Crystal & Space group & Case & lab value & Theory & Remark & Result \\
\hline
RhVS3 & P3 & - & - & r2SCAN+rVV10 & the magnetic order is undecided & magnetic moment 0.15 μB per atom \\
Zr2Ta2Mn3 & P6/mmm & - & - & DFT-r2SCAN & - & bulk modulus B0 122 GPa \\
VMn3Pd2 & Cmmm & - & - & DFT-r2SCAN & - & E_form -0.40 eV/atom \\
BaZr2O5 & Cmmm & - & - & DFT-r2SCAN & - & magnetic moment 0.00 μB per atom \\
Na2GaBO4 & P21/c & - & - & DFT-r2SCAN & - & theoretical density 3.74 g/cm3; cohesive energy per atom 5.01 eV/atom \\
Cr3SnS8 & R-3m & - & - & DFT-r2SCAN & the magnetic order is undecided & magnetic moment 0.52 μB per atom \\
NbVS4 & Pmma & - & - & r2SCAN+rVV10 & - & bulk modulus B0 48 GPa \\
BaMgSb2 & P-6m2 & start: HSE06 & - & G₀W₀@HSE06 with spin-orbit coupling & - & energy margin of the topological classification (G0W0) 0.14 eV \\
PrY3H6 & R-3m & - & - & r2SCANh & - & relative mass loss Δm/m0 for the first H2 release step 1.46 % \\
Sr3ScInSb4 & P-4m2 & - & - & DFT-r2SCAN & - & E_form -0.85 eV/atom \\
MoSbO4 & I41md & - & - & r2SCAN+U & - & elastic shear modulus 84 GPa; Young's modulus 222 GPa \\
monoclinic WO2 & - & - & density 10.82 g/cm³ (δ, theoretical (X-ray) density), cohesive energy 6.71 eV per atom (heats of formation) & DFT-r2SCAN & - & theoretical density 10.77 g/cm3; cohesive energy per atom 6.64 eV/atom; DOS at the Fermi level 0.129 per eV per atom \\
ZrTaN3 & Ibca & - & - & DFT-r2SCAN & - & theoretical density 8.48 g/cm3; ΔE vs. competing phases -16 meV/atom; cohesive energy per atom 7.14 eV/atom \\
Zn2WO5 & P-1 & - & - & DFT-r2SCAN & - & mean atomic volume 12.9 Å³ per atom \\
Ag2ZnSb & P2/m & - & - & r2SCAN+rVV10 & - & magnetic moment 0.00 μB per atom \\
Fe2Pt3Si & C2/m & double counting: fixed, bands: r2scan, kelvin: 600 & - & r2SCAN+DMFT at 600 K with a fixed double counting, paramagnetic & - & charge gap of the paramagnetic DMFT solution 0.0 eV; max. long-lived local moment mz (DMFT, PM phase) 2.53 μB; maximum DMFT instantaneous local moment √⟨m_z²⟩ 2.75 μB \\